Relaxed structures from a DFT study of an As vacancy near the interface of pseudomorphic In0.5Ga0.5As on InP(001)

They can include metastable forms and reference structures, such as a clean host or a free molecule. Learned potentials proposed many of the starting structures, and made any amorphous part.

A periodic cell (As55Ga24In72P40, charge +1), relaxed in r2SCAN:
191
Lattice="11.8138 0 0 0 11.8138 0 0 0 35.5036" pbc="T T T"
As 4.38 1.556 0.77
As 10.289 1.553 0.775
As 1.54 4.321 0.772
As 7.446 4.322 0.771
As 4.382 7.462 0.773
As 10.287 7.463 0.77
As 1.539 10.229 0.772
As 7.448 10.228 0.772
Ga 2.958 2.932 2.244
Ga 8.863 2.931 2.243
In 0.002 5.887 2.204
In 5.91 5.884 2.21
Ga 2.957 8.84 2.243
Ga 8.865 8.837 2.244
In 0.003 11.789 2.214
In 5.91 11.793 2.204
As 1.611 1.431 3.697
As 7.514 1.431 3.694
As 4.312 4.42 3.699
As 10.218 4.423 3.692
As 1.608 7.338 3.693
As 7.517 7.337 3.697
As 4.311 10.331 3.692
As 10.22 10.32 3.702
In 0.004 2.924 5.137
In 5.909 2.917 5.146
In 5.909 8.83 5.136
Ga 2.953 5.874 5.169
Ga 8.866 5.871 5.171
In 0.004 8.816 5.151
Ga 2.962 11.782 5.173
Ga 8.861 11.778 5.167
As 4.326 1.439 6.641
As 10.232 1.439 6.617
As 1.593 4.389 6.63
As 7.506 4.386 6.631
As 10.239 7.328 6.643
As 4.322 7.352 6.621
As 1.597 10.297 6.628
As 7.497 10.297 6.629
Ga 2.951 2.911 8.088
Ga 8.866 2.896 8.078
In 11.812 5.833 8.126
In 5.903 5.862 8.082
Ga 2.957 8.816 8.08
Ga 8.867 8.816 8.07
In 0.009 11.78 8.089
In 5.912 11.768 8.112
As 7.513 7.336 9.543
As 10.221 10.294 9.546
As 1.594 1.438 9.573
As 7.521 1.434 9.577
As 10.246 4.297 9.593
As 4.315 4.38 9.555
As 1.598 7.344 9.557
As 4.295 10.297 9.574
In 5.906 2.905 11.022
Ga 8.853 5.802 10.956
Ga 2.951 5.855 11.002
In 5.899 8.802 10.997
In 0.033 8.864 11.005
Ga 2.927 11.776 11.046
Ga 8.915 11.788 11.022
In 11.807 2.807 11.136
As 10.271 7.269 12.398
As 4.32 1.428 12.495
As 1.582 4.401 12.488
As 7.514 4.379 12.485
As 4.326 7.32 12.469
As 1.546 10.339 12.542
As 7.486 10.346 12.482
As 10.275 1.258 12.668
Ga 8.593 8.513 13.588
Ga 2.923 2.9 13.923
Ga 8.912 2.913 13.917
Ga 2.939 8.809 13.875
In 5.889 5.835 13.954
In 0.033 5.88 14.001
In 5.861 11.761 14.016
In 11.691 11.429 14.346
As 1.546 1.446 15.391
As 7.472 1.527 15.394
As 4.25 4.405 15.409
As 10.206 4.404 15.41
As 7.476 7.398 15.412
As 1.556 7.475 15.413
As 4.228 10.302 15.413
In 11.701 9.277 16.503
Ga 2.923 5.965 16.841
Ga 8.913 5.959 16.843
Ga 2.93 0.054 16.876
In 0.038 2.986 16.873
In 5.883 3.024 16.93
In 5.866 8.908 16.871
Ga 8.612 0.358 17.165
As 10.348 7.518 18.114
As 4.369 1.423 18.336
As 1.537 4.573 18.319
As 7.467 4.594 18.314
As 4.37 7.316 18.317
As 7.427 10.444 18.338
As 1.493 10.454 18.28
As 10.322 1.481 18.399
In 11.805 6.062 19.818
In 2.95 3.003 19.895
In 8.855 3.061 19.939
In 5.911 5.949 19.938
In 2.929 8.899 19.851
In 8.914 8.877 19.864
In 0.029 0.001 19.963
In 5.887 0.053 19.967
P 10.376 4.542 21.339
P 1.47 1.546 21.384
P 7.385 1.548 21.385
P 4.442 4.45 21.382
P 1.466 7.455 21.365
P 7.394 7.458 21.359
P 4.414 10.345 21.37
P 10.34 10.348 21.392
In 2.948 5.95 22.837
In 8.864 5.966 22.85
In 2.951 0.042 22.854
In 8.863 0.043 22.856
In 5.905 2.995 22.896
In 11.811 3.033 22.857
In 0.004 8.896 22.893
In 5.91 8.903 22.871
P 4.428 1.503 24.34
P 10.341 1.529 24.316
P 1.486 4.48 24.333
P 7.399 4.479 24.33
P 4.43 7.413 24.323
P 10.337 7.416 24.346
P 1.486 10.38 24.338
P 7.388 10.38 24.333
In 0 0.045 25.81
In 5.908 0.029 25.825
In 2.952 2.986 25.819
In 8.863 2.988 25.819
In 0.002 5.938 25.826
In 5.907 5.941 25.815
In 2.959 8.89 25.819
In 8.859 8.896 25.824
P 1.48 1.504 27.291
P 7.389 1.504 27.289
P 4.437 4.457 27.288
P 10.344 4.455 27.294
P 1.484 7.41 27.292
P 7.385 7.409 27.291
P 4.437 10.361 27.294
P 10.344 10.373 27.285
In 2.954 0.02 28.775
In 8.862 0.022 28.776
In 0.001 2.973 28.777
In 5.908 2.974 28.773
In 2.956 5.926 28.776
In 8.861 5.927 28.776
In 0.001 8.885 28.769
In 5.908 8.879 28.777
P 4.431 1.498 30.248
P 1.489 4.436 30.249
P 7.395 4.435 30.249
P 10.338 7.407 30.245
P 1.487 10.343 30.249
P 7.396 10.343 30.248
P 10.337 1.498 30.251
P 4.43 7.404 30.251
In 0.002 0.007 31.711
In 5.908 0.007 31.71
In 0.001 5.915 31.709
In 5.908 5.913 31.711
In 8.863 8.867 31.75
In 2.956 2.96 31.751
In 8.862 2.961 31.752
In 2.955 8.867 31.751
P 1.476 1.453 33.209
P 7.383 1.453 33.209
P 4.442 4.454 33.209
P 10.35 4.454 33.209
P 1.476 7.36 33.209
P 7.384 7.361 33.208
P 4.442 10.361 33.209
P 10.349 10.361 33.209
In 0.001 2.946 34.665
In 5.908 2.947 34.663
In 2.955 5.9 34.717
In 8.861 5.9 34.716
In 0.002 8.855 34.663
In 5.909 8.853 34.664
In 2.954 11.807 34.716
In 8.862 11.807 34.717

A periodic cell (As55Ga24In72P40, charge +3), relaxed in r2SCAN:
191
Lattice="11.8138 0 0 0 11.8138 0 0 0 35.5036" pbc="T T T"
As 4.375 1.56 0.764
As 10.283 1.556 0.768
As 1.54 4.32 0.766
As 7.445 4.321 0.767
As 4.376 7.465 0.767
As 10.282 7.465 0.763
As 1.538 10.227 0.766
As 7.448 10.226 0.767
In 5.905 5.887 2.208
In 11.811 5.888 2.201
In 5.906 11.796 2.2
In 11.812 11.792 2.21
Ga 2.954 2.933 2.252
Ga 8.859 2.933 2.251
Ga 2.951 8.84 2.251
Ga 8.861 8.837 2.252
As 1.611 1.423 3.692
As 7.513 1.424 3.69
As 4.312 4.421 3.695
As 10.218 4.425 3.688
As 1.608 7.33 3.689
As 7.519 7.329 3.694
As 4.312 10.332 3.687
As 10.22 10.322 3.697
In 0.002 2.921 5.141
In 5.908 8.829 5.14
In 5.907 2.915 5.152
Ga 2.951 5.871 5.186
Ga 8.865 5.869 5.189
In 0.002 8.815 5.156
Ga 2.961 11.78 5.187
Ga 8.86 11.776 5.181
As 4.33 1.436 6.64
As 10.235 1.436 6.616
As 1.595 4.378 6.63
As 7.51 4.373 6.631
As 10.243 7.326 6.643
As 4.326 7.351 6.619
As 1.6 10.288 6.625
As 7.5 10.288 6.627
Ga 2.951 2.904 8.107
Ga 8.869 2.889 8.098
In -0.001 5.827 8.136
In 5.904 5.856 8.091
Ga 2.959 8.811 8.097
Ga 8.868 8.812 8.088
In 0.009 11.773 8.1
In 5.914 11.763 8.123
As 7.516 7.325 9.543
As 10.225 10.289 9.549
As 1.598 1.424 9.577
As 7.529 1.418 9.582
As 10.254 4.289 9.597
As 4.321 4.373 9.556
As 1.603 7.334 9.557
As 4.3 10.293 9.576
In 5.91 2.896 11.032
Ga 2.956 5.847 11.016
Ga 8.857 5.796 10.97
In 5.903 8.795 11.006
In 0.04 8.857 11.014
Ga 8.921 11.779 11.045
In 11.81 2.796 11.15
Ga 2.931 11.767 11.065
As 10.278 7.262 12.398
As 4.326 1.421 12.499
As 1.587 4.391 12.489
As 7.518 4.369 12.486
As 4.332 7.313 12.47
As 1.552 10.329 12.547
As 7.489 10.334 12.486
As 10.287 1.246 12.678
Ga 8.594 8.498 13.598
Ga 2.926 2.892 13.936
Ga 8.917 2.906 13.927
Ga 2.947 8.798 13.888
In 5.892 5.824 13.962
In 0.037 5.872 14.008
In 5.867 11.754 14.026
In 11.695 11.41 14.363
As 1.548 1.436 15.391
As 7.472 1.525 15.396
As 4.252 4.398 15.413
As 10.21 4.398 15.411
As 7.476 7.384 15.416
As 1.564 7.462 15.415
As 4.231 10.297 15.416
In 11.711 9.262 16.51
Ga 2.927 5.955 16.847
Ga 2.933 0.05 16.889
In 0.044 2.98 16.879
In 5.886 3.02 16.934
Ga 8.918 5.95 16.857
In 5.868 8.9 16.881
Ga 8.605 0.357 17.174
As 10.349 7.517 18.115
As 4.372 1.421 18.339
As 1.537 4.568 18.321
As 7.467 4.589 18.318
As 4.371 7.311 18.317
As 1.493 10.449 18.283
As 7.426 10.436 18.341
As 10.325 1.476 18.398
In 11.803 6.059 19.824
In 2.95 2.998 19.901
In 8.856 3.053 19.945
In 5.913 5.945 19.946
In 2.928 8.893 19.858
In 8.917 8.874 19.872
In 5.888 0.046 19.973
In 0.029 11.81 19.97
P 10.373 4.54 21.338
P 1.468 1.543 21.385
P 7.384 1.544 21.386
P 4.44 4.449 21.383
P 1.463 7.452 21.366
P 7.393 7.457 21.36
P 4.412 10.341 21.37
P 10.339 10.347 21.395
In 2.946 5.948 22.839
In 2.949 0.038 22.856
In 8.861 0.04 22.86
In 5.904 2.992 22.897
In 11.809 3.03 22.86
In 8.863 5.963 22.852
In 0.003 8.894 22.896
In 5.909 8.901 22.875
P 4.426 1.502 24.338
P 10.338 1.529 24.316
P 1.483 4.48 24.333
P 7.396 4.479 24.329
P 4.427 7.413 24.322
P 10.334 7.416 24.346
P 1.483 10.38 24.339
P 7.385 10.38 24.333
In 5.904 0.029 25.824
In 11.81 0.044 25.81
In 2.949 2.985 25.817
In 8.86 2.988 25.817
In -0.001 5.938 25.826
In 5.904 5.94 25.814
In 2.956 8.889 25.818
In 8.855 8.895 25.824
P 1.476 1.505 27.289
P 7.385 1.505 27.287
P 4.433 4.458 27.285
P 10.34 4.456 27.292
P 1.48 7.411 27.29
P 7.381 7.41 27.289
P 4.433 10.362 27.292
P 10.34 10.373 27.284
In 2.949 0.021 28.772
In 8.857 0.023 28.773
In 5.904 2.975 28.769
In 11.811 2.974 28.774
In 2.952 5.927 28.772
In 8.856 5.928 28.773
In 5.904 8.88 28.774
In 11.811 8.886 28.766
P 4.426 1.5 30.244
P 10.332 1.5 30.247
P 1.484 4.437 30.246
P 7.39 4.436 30.246
P 4.425 7.406 30.247
P 10.333 7.409 30.242
P 1.483 10.344 30.246
P 7.391 10.345 30.246
In 5.903 0.009 31.705
In 11.81 0.009 31.705
In 2.95 2.962 31.746
In 8.857 2.962 31.747
In 5.904 5.915 31.705
In 11.81 5.917 31.703
In 2.95 8.869 31.746
In 8.858 8.869 31.745
P 1.472 1.455 33.205
P 7.379 1.454 33.206
P 4.438 4.456 33.204
P 10.346 4.456 33.204
P 1.472 7.361 33.205
P 7.379 7.362 33.204
P 4.438 10.363 33.205
P 10.345 10.363 33.204
In 11.81 2.949 34.66
In 5.904 2.95 34.659
In 2.95 5.902 34.712
In 8.856 5.901 34.71
In 5.904 8.856 34.659
In 11.81 8.857 34.658
In 2.949 11.808 34.711
In 8.858 11.808 34.712

A periodic cell (As55Ga24In72P40, charge -2, net moment 1 μB), relaxed in r2SCAN:
191
Lattice="11.8138 0 0 0 11.8138 0 0 0 35.5036" pbc="T T T"
As 4.389 1.55 0.773
As 10.297 1.549 0.776
As 1.547 4.32 0.775
As 7.454 4.319 0.773
As 4.389 7.457 0.775
As 10.296 7.454 0.771
As 1.548 10.227 0.773
As 7.455 10.225 0.776
In 0.013 5.885 2.227
In 5.921 5.883 2.227
In 0.015 11.788 2.229
In 5.921 11.792 2.226
Ga 2.969 2.929 2.257
Ga 8.874 2.929 2.257
Ga 2.968 8.838 2.257
Ga 8.877 8.832 2.256
As 1.625 1.431 3.704
As 7.529 1.43 3.704
As 4.326 4.413 3.705
As 10.231 4.414 3.704
As 1.621 7.34 3.704
As 7.531 7.335 3.705
As 4.325 10.323 3.704
As 10.238 10.31 3.704
In 0.019 2.917 5.172
In 5.928 2.918 5.178
Ga 2.973 5.873 5.191
Ga 8.881 5.868 5.199
In 0.025 8.822 5.189
In 5.929 8.828 5.171
Ga 2.975 11.78 5.198
Ga 8.882 11.768 5.186
As 10.256 1.414 6.631
As 1.612 4.393 6.639
As 4.344 7.342 6.637
As 7.522 10.298 6.643
As 4.348 1.43 6.652
As 7.525 4.384 6.652
As 10.251 7.332 6.654
As 1.622 10.301 6.654
Ga 2.974 2.911 8.114
Ga 8.892 2.877 8.109
In 5.933 5.871 8.134
Ga 2.997 8.82 8.126
Ga 8.886 8.817 8.123
In 0.021 5.845 8.154
In 0.025 11.766 8.151
In 5.936 11.763 8.152
As 1.629 1.441 9.589
As 7.545 1.421 9.602
As 10.259 4.307 9.579
As 4.34 4.374 9.573
As 7.531 7.346 9.585
As 1.617 7.359 9.571
As 4.368 10.266 9.612
As 10.24 10.281 9.594
Ga 8.897 5.815 11.007
Ga 2.979 5.872 11.03
In 0.024 2.854 11.134
In 5.933 2.898 11.067
In 0.02 8.809 11.094
In 5.999 8.831 11.142
Ga 8.891 11.746 11.111
Ga 2.983 11.761 11.058
As 4.364 1.402 12.526
As 1.626 4.409 12.504
As 7.521 4.392 12.506
As 10.248 7.244 12.456
As 4.328 7.334 12.5
As 1.593 10.338 12.524
As 10.282 1.336 12.62
As 7.639 10.251 12.636
Ga 2.992 2.933 13.946
Ga 8.896 2.911 13.966
In 5.894 5.85 13.994
In 0.077 5.916 14.02
Ga 2.915 8.797 13.956
In 5.972 11.747 14.033
Ga 9.102 8.716 14.122
In 0.008 11.652 14.248
As 1.632 1.533 15.43
As 4.273 4.412 15.441
As 10.211 4.426 15.419
As 7.46 7.362 15.4
As 4.274 10.303 15.417
As 7.588 1.439 15.47
As 1.412 7.613 15.498
In 10.851 9.576 16.063
Ga 2.861 6.029 16.796
In 5.917 2.935 16.908
In 0.003 2.98 16.901
Ga 8.858 5.964 16.867
In 5.909 8.873 16.888
Ga 2.871 11.773 16.893
Ga 9.043 11.764 16.928
As 10.33 7.548 18.068
As 1.282 10.309 18.081
As 4.33 1.387 18.319
As 1.521 4.597 18.308
As 7.431 4.555 18.324
As 4.324 7.336 18.314
As 7.429 10.475 18.328
As 10.291 1.467 18.408
In 2.825 8.966 19.745
In 2.93 3 19.85
In 11.763 6.093 19.771
In 8.863 8.857 19.809
In 5.878 0.037 19.926
In 8.844 3.032 19.91
In 5.87 5.948 19.897
In 0.07 11.793 19.852
P 10.354 4.544 21.325
P 1.448 7.468 21.339
P 4.369 10.339 21.336
P 10.331 10.349 21.339
P 1.458 1.532 21.362
P 7.364 1.535 21.385
P 4.417 4.442 21.374
P 7.359 7.442 21.355
In 2.936 0.04 22.813
In 8.862 0.02 22.802
In 11.794 3.025 22.806
In 2.919 5.956 22.789
In 8.844 5.962 22.815
In 5.868 8.9 22.821
In 11.788 8.904 22.837
In 5.888 2.988 22.866
P 4.411 1.497 24.334
P 10.326 1.52 24.298
P 1.468 4.475 24.314
P 7.382 4.474 24.324
P 4.405 7.407 24.312
P 10.32 7.418 24.331
P 1.465 10.377 24.322
P 7.368 10.371 24.308
In 5.899 0.023 25.792
In 11.799 0.042 25.779
In 2.935 2.987 25.788
In 8.852 2.98 25.786
In 5.89 5.94 25.786
In 11.799 5.937 25.79
In 2.938 8.89 25.786
In 8.839 8.895 25.79
P 1.467 1.501 27.282
P 7.379 1.497 27.28
P 4.424 4.453 27.28
P 10.333 4.45 27.282
P 1.469 7.405 27.282
P 7.372 7.405 27.282
P 4.425 10.356 27.282
P 10.33 10.368 27.274
In 11.804 8.883 28.749
In 2.946 0.018 28.754
In 8.854 0.018 28.758
In 5.9 2.971 28.752
In 11.806 2.971 28.758
In 2.946 5.925 28.757
In 8.852 5.924 28.755
In 5.898 8.877 28.758
P 4.425 1.494 30.241
P 10.332 1.494 30.245
P 1.482 4.432 30.244
P 7.388 4.431 30.242
P 4.424 7.4 30.245
P 10.331 7.403 30.239
P 1.481 10.339 30.241
P 7.389 10.338 30.243
In -0.001 0.005 31.703
In 5.906 0.005 31.702
In 2.953 2.958 31.742
In 8.859 2.958 31.743
In 5.906 5.911 31.703
In 11.812 5.914 31.701
In 2.951 8.866 31.742
In 8.86 8.865 31.742
P 7.384 1.45 33.207
P 1.477 1.45 33.207
P 4.442 4.449 33.207
P 10.35 4.449 33.206
P 1.476 7.357 33.206
P 7.383 7.357 33.206
P 4.443 10.356 33.206
P 10.349 10.356 33.207
In 0.005 2.946 34.669
In 5.912 2.946 34.669
In 2.958 5.899 34.72
In 8.865 5.897 34.718
In 0.005 8.853 34.669
In 5.912 8.853 34.669
In 2.959 11.805 34.719
In 8.866 11.804 34.721

A periodic cell (As55Ga24In72P40, charge +3), relaxed in HSE06:
191
Lattice="11.8138 0 0 0 11.8138 0 0 0 35.5036" pbc="T T T"
As 4.376 1.561 0.738
As 10.283 1.56 0.74
As 1.532 4.335 0.739
As 7.438 4.334 0.739
As 4.376 7.468 0.74
As 10.283 7.466 0.737
As 1.532 10.241 0.738
As 7.439 10.24 0.739
Ga 2.953 2.945 2.199
Ga 8.859 2.943 2.199
In 5.906 5.898 2.163
In 11.812 5.899 2.162
Ga 8.858 8.848 2.198
Ga 2.951 8.852 2.2
In 0.001 11.805 2.163
In 5.906 11.806 2.161
As 1.6 1.447 3.656
As 7.504 1.446 3.655
As 4.31 4.438 3.655
As 10.217 4.437 3.653
As 1.598 7.353 3.655
As 7.505 7.352 3.657
As 4.309 10.347 3.653
As 10.219 10.34 3.652
In 0.002 2.944 5.082
In 5.904 2.94 5.085
Ga 2.952 5.893 5.116
Ga 8.858 5.887 5.116
In -0.001 8.845 5.086
In 5.901 8.845 5.081
Ga 2.957 11.803 5.117
Ga 8.861 11.794 5.108
As 4.322 1.47 6.59
As 10.232 1.46 6.57
As 1.588 4.409 6.585
As 7.49 4.407 6.587
As 4.321 7.372 6.582
As 10.232 7.363 6.582
As 1.589 10.316 6.58
As 7.49 10.315 6.575
Ga 2.957 2.945 8.032
Ga 8.858 2.916 8.008
In 0.006 5.887 8.034
In 5.897 5.884 8.031
Ga 2.951 8.84 8.019
Ga 8.847 8.828 8.005
In 0.015 11.811 8.018
In 5.918 11.803 8.025
As 1.594 1.464 9.525
As 7.498 1.464 9.525
As 4.316 4.412 9.529
As 10.227 4.376 9.495
As 1.597 7.367 9.52
As 7.495 7.361 9.513
As 4.324 10.32 9.501
As 10.222 10.316 9.475
Ga 8.837 5.827 10.908
In 11.795 8.853 10.921
Ga 2.989 11.812 10.941
Ga 8.874 11.771 10.911
In 0.003 2.939 10.978
In 5.904 2.936 10.979
Ga 2.953 5.891 10.968
In 5.886 8.829 10.952
As 10.26 7.283 12.379
As 1.614 10.286 12.417
As 10.176 1.436 12.476
As 4.329 1.453 12.472
As 1.587 4.427 12.466
As 7.489 4.42 12.465
As 4.321 7.359 12.465
As 7.48 10.362 12.453
Ga 8.55 8.501 13.552
In 0.324 0.295 13.677
Ga 2.99 2.979 13.901
Ga 8.866 2.98 13.926
In 5.903 5.891 13.944
Ga 2.987 8.857 13.907
In 11.805 5.862 13.957
In 5.875 11.789 13.979
As 7.472 1.524 15.399
As 4.323 4.416 15.419
As 10.215 4.4 15.42
As 1.619 7.377 15.367
As 7.496 7.414 15.441
As 4.29 10.307 15.421
As 1.643 1.564 15.48
Ga 2.994 0.012 16.873
In -0.001 3.012 16.945
Ga 2.977 5.897 16.879
Ga 8.863 5.88 16.852
In 5.873 8.882 16.922
In 5.882 2.988 16.958
Ga 8.538 0.394 17.247
In 0.324 8.588 17.235
As 4.364 1.4 18.376
As 10.319 1.456 18.434
As 1.542 4.555 18.373
As 7.442 4.551 18.365
As 4.366 7.308 18.361
As 10.217 7.309 18.365
As 7.42 10.417 18.392
As 1.554 10.512 18.397
In 5.878 0.03 20.027
In 2.948 2.976 19.956
In 8.843 3.027 20
In 5.899 5.928 19.993
In 11.811 5.924 20.005
In 2.976 8.877 19.974
In 8.868 8.895 20.007
In 11.797 0.006 20.069
P 1.471 1.524 21.436
P 7.375 1.52 21.429
P 4.435 4.428 21.421
P 1.468 7.428 21.422
P 7.368 7.422 21.427
P 4.432 10.336 21.449
P 10.346 4.452 21.451
P 10.338 10.33 21.473
In 2.945 0.023 22.925
In 8.844 0.031 22.933
In 5.898 2.975 22.947
In 2.953 5.921 22.904
In 8.85 5.939 22.927
In 0 2.975 22.957
In 0.011 8.864 22.968
In 5.906 8.873 22.957
P 4.425 1.489 24.378
P 10.33 1.492 24.38
P 1.484 4.458 24.376
P 7.384 4.453 24.375
P 4.42 7.389 24.374
P 10.33 7.394 24.388
P 1.482 10.36 24.384
P 7.382 10.36 24.382
In 5.9 0.015 25.871
In 11.809 0.015 25.871
In 2.951 2.97 25.868
In 8.854 2.972 25.87
In 5.901 5.92 25.867
In 11.812 5.918 25.872
In 2.954 8.871 25.87
In 8.857 8.878 25.874
P 1.474 1.489 27.316
P 7.38 1.489 27.317
P 4.43 4.442 27.318
P 10.336 4.441 27.319
P 1.475 7.394 27.318
P 7.379 7.394 27.316
P 4.429 10.348 27.319
P 10.337 10.351 27.32
In 2.949 0.009 28.8
In 8.856 0.011 28.801
In 5.904 2.962 28.799
In 11.811 2.961 28.799
In 2.95 5.915 28.801
In 8.856 5.917 28.8
In 5.904 8.868 28.799
In 11.811 8.869 28.799
P 4.424 1.49 30.256
P 10.331 1.49 30.257
P 1.481 4.428 30.256
P 7.388 4.429 30.256
P 4.424 7.397 30.256
P 10.33 7.397 30.256
P 1.481 10.336 30.256
P 7.388 10.335 30.256
In 5.904 0.003 31.71
In 11.811 0.003 31.71
In 2.951 2.957 31.748
In 8.858 2.957 31.748
In 5.904 5.91 31.71
In 11.811 5.91 31.71
In 2.951 8.864 31.748
In 8.858 8.864 31.748
P 1.47 1.455 33.196
P 7.377 1.455 33.196
P 4.435 4.452 33.196
P 10.342 4.452 33.196
P 1.47 7.362 33.195
P 7.377 7.362 33.195
P 4.435 10.359 33.196
P 10.342 10.359 33.196
In 5.905 2.951 34.637
In 11.812 2.951 34.638
In 5.904 8.858 34.638
In 11.811 8.858 34.637
In 2.951 5.905 34.687
In 8.857 5.904 34.686
In 2.951 11.811 34.687
In 8.858 11.811 34.687

A periodic cell (As55Ga24In72P40, charge +1), relaxed in HSE06:
191
Lattice="11.8138 0 0 0 11.8138 0 0 0 35.5036" pbc="T T T"
As 4.383 1.554 0.751
As 10.292 1.551 0.756
As 1.539 4.33 0.752
As 7.445 4.33 0.752
As 4.384 7.46 0.754
As 10.29 7.46 0.751
As 1.538 10.237 0.753
As 7.446 10.236 0.753
Ga 2.958 2.935 2.226
Ga 8.864 2.934 2.226
In 0.003 5.889 2.191
In 5.91 5.887 2.196
Ga 2.957 8.842 2.226
Ga 8.865 8.84 2.226
In 0.003 11.792 2.199
In 5.91 11.796 2.19
As 1.607 1.435 3.684
As 7.509 1.435 3.682
As 4.317 4.421 3.687
As 10.223 4.424 3.68
As 1.603 7.341 3.681
As 7.513 7.341 3.684
As 4.316 10.332 3.68
As 10.225 10.321 3.689
In 0.004 2.926 5.129
In 5.909 2.919 5.138
In 0.004 8.819 5.142
In 5.91 8.832 5.128
Ga 2.953 5.876 5.16
Ga 8.866 5.874 5.161
Ga 2.962 11.784 5.162
Ga 8.862 11.78 5.156
As 4.331 1.44 6.635
As 10.237 1.44 6.612
As 1.589 4.39 6.625
As 7.502 4.387 6.625
As 10.243 7.33 6.637
As 4.327 7.354 6.615
As 1.593 10.3 6.621
As 7.493 10.3 6.623
Ga 2.951 2.912 8.085
Ga 8.867 2.897 8.075
In 11.812 5.835 8.121
In 5.903 5.864 8.079
Ga 2.956 8.818 8.076
Ga 8.867 8.818 8.067
In 0.009 11.782 8.086
In 5.913 11.77 8.109
As 7.509 7.337 9.544
As 10.226 10.296 9.547
As 1.59 1.438 9.575
As 7.518 1.434 9.579
As 10.252 4.298 9.593
As 4.321 4.381 9.555
As 1.594 7.346 9.557
As 4.299 10.299 9.572
In 5.908 2.907 11.025
Ga 8.854 5.802 10.958
Ga 2.951 5.856 11.005
In 5.897 8.804 10.996
In 0.033 8.865 11.007
Ga 2.929 11.777 11.049
Ga 8.917 11.79 11.028
In 11.806 2.807 11.139
As 10.276 7.27 12.403
As 4.325 1.431 12.502
As 1.578 4.401 12.495
As 7.512 4.379 12.492
As 4.333 7.32 12.474
As 1.546 10.335 12.548
As 7.478 10.348 12.484
As 10.284 1.256 12.679
Ga 8.584 8.509 13.593
Ga 2.925 2.903 13.934
Ga 8.916 2.914 13.928
Ga 2.945 8.807 13.886
In 5.891 5.835 13.962
In 0.033 5.881 14.008
In 5.861 11.763 14.023
In 11.708 11.432 14.355
As 1.548 1.45 15.409
As 7.467 1.527 15.405
As 4.257 4.408 15.422
As 10.211 4.408 15.423
As 7.469 7.394 15.427
As 1.557 7.471 15.423
As 4.234 10.307 15.427
In 11.721 9.277 16.523
Ga 2.937 0.061 16.897
In 0.038 2.99 16.886
In 5.887 3.028 16.942
Ga 2.926 5.965 16.86
Ga 8.917 5.962 16.864
In 5.866 8.91 16.884
Ga 8.603 0.364 17.191
As 10.352 7.529 18.135
As 1.535 4.57 18.339
As 7.467 4.592 18.335
As 4.374 7.325 18.337
As 1.497 10.458 18.304
As 4.377 1.435 18.359
As 10.326 1.489 18.418
As 7.42 10.438 18.362
In 11.805 6.065 19.834
In 2.951 3.007 19.916
In 2.932 8.903 19.873
In 8.916 8.881 19.886
In 0.029 0.006 19.98
In 5.887 0.056 19.986
In 8.857 3.063 19.959
In 5.913 5.953 19.953
P 1.472 1.548 21.399
P 7.387 1.55 21.4
P 4.443 4.457 21.397
P 10.376 4.546 21.354
P 1.466 7.457 21.378
P 7.396 7.459 21.374
P 4.415 10.351 21.388
P 10.341 10.354 21.407
In 2.949 5.954 22.849
In 2.951 0.045 22.867
In 8.864 0.046 22.87
In 5.906 2.999 22.905
In 11.812 3.035 22.867
In 8.866 5.969 22.862
In 0.005 8.899 22.902
In 5.911 8.906 22.882
P 4.43 1.508 24.347
P 10.343 1.532 24.324
P 1.487 4.483 24.34
P 7.399 4.482 24.338
P 4.431 7.418 24.331
P 1.486 10.383 24.347
P 7.389 10.383 24.341
P 10.339 7.421 24.354
In 0 0.048 25.816
In 5.909 0.033 25.829
In 2.953 2.99 25.823
In 8.864 2.992 25.822
In 0.003 5.942 25.83
In 5.908 5.944 25.819
In 2.96 8.894 25.823
In 8.86 8.9 25.828
P 1.481 1.508 27.292
P 7.39 1.507 27.29
P 4.438 4.461 27.288
P 10.344 4.459 27.294
P 1.484 7.413 27.292
P 7.386 7.413 27.291
P 4.437 10.364 27.294
P 10.345 10.376 27.287
In 2.954 0.023 28.772
In 8.863 0.026 28.773
In 0.002 2.976 28.774
In 5.909 2.977 28.769
In 2.957 5.93 28.773
In 8.861 5.931 28.772
In 0.002 8.888 28.767
In 5.909 8.882 28.774
P 4.432 1.501 30.241
P 10.338 1.501 30.244
P 1.489 4.44 30.243
P 7.395 4.439 30.242
P 4.432 7.407 30.244
P 10.339 7.41 30.239
P 1.488 10.347 30.242
P 7.395 10.347 30.242
In 0.002 0.01 31.702
In 5.909 0.01 31.702
In 2.956 2.963 31.738
In 8.862 2.964 31.739
In 0.002 5.918 31.701
In 5.909 5.916 31.702
In 2.955 8.87 31.738
In 8.863 8.871 31.737
P 1.478 1.459 33.195
P 7.385 1.459 33.196
P 4.442 4.455 33.195
P 10.35 4.455 33.196
P 1.477 7.366 33.195
P 7.385 7.366 33.194
P 4.442 10.361 33.196
P 10.349 10.362 33.195
In 0.002 2.949 34.65
In 5.909 2.95 34.648
In 0.002 8.858 34.648
In 5.91 8.857 34.648
In 2.956 5.903 34.696
In 8.862 5.903 34.695
In 2.955 11.81 34.696
In 8.863 11.81 34.697
